Formula; Symmetry; System; Method; Remark; Result
baddeleyite (ZrO2); -; point defect Zr_i, charge +1, spin 1/2, about C1 symmetry, nucleus: Zr with 7 O at 2.13 to 2.29 Å and 1 Zr at 2.76 Å, 2.76 Å from the atom with the most spin; r2SCAN on HSE06 geometries; not checked against measurements; CQ(⁹¹Zr) 24.7 MHz
HfZrO4; Pc, #7; point defect Al_Hf, polar orthorhombic phase, Hf and Zr in alternate (001) planes, charge +1, spin 1, about C1 symmetry, nucleus: Zr with 7 O at 2.04 to 2.29 Å, 3.8 Å from the atom with the most spin; HSE; a lower, rearranged state exists; "CQ(⁹¹Zr) -16.8 MHz; EFG asymmetry parameter η 0.70; spin density integrated over the atom's Voronoi cell -0.009 electrons; s-orbital spin population in the atom's PAW sphere -0.001 electrons; d-projected spin magnetization within the atom's PAW sphere -0.007 electrons"